* Ag at the Σ3 (112)[1-10] coherent twin boundary in bcc W, substituted for W, areal solute concentration 2.71 atoms/nm²: PBEsol + Landauer transport (remark: the same calculation in r2SCAN missed its lab check on pure metals' clean boundaries; may not be converged) impurity-induced excess boundary resistance (resistance × area) 0.265 fΩ m², ASR (area-specific resistance) 1.23 fΩ m², electron reflection coefficient R (mean) 53.1 %, G/A (Landauer) 0.4321 ×10¹⁵ S/m²
* H at the Σ3 (112) symmetric tilt boundary with a [1-10] tilt axis in fcc iridium, interstitial dopant, areal concentration 2.76×10¹⁸ m⁻²: r²SCAN + Landauer transport (remark: this method missed its lab check on pure metals' clean boundaries; may not be converged; the boundary changed form in its last relaxation) impurity-induced excess boundary resistance (resistance × area) -0.031 fΩ m², ASR (area-specific resistance) 0.544 fΩ m², electron reflection coefficient R (mean) 52.1 %, G/A (Landauer) 0.9574 ×10¹⁵ S/m²